Q: What does TPSS give for tetragonal Pb2HgSnTe4 in P4mm?
A: The density of electronic states g(E) within roughly 0.2 eV on either side of the Fermi level is 0.310 states/eV per atom.

Task: estimate the AM05 result for orthorhombic TiPt2 in Cmcm.
Answer: density of electronic states g(E) within roughly 0.2 eV on either side of the Fermi level 0.856 states/eV per atom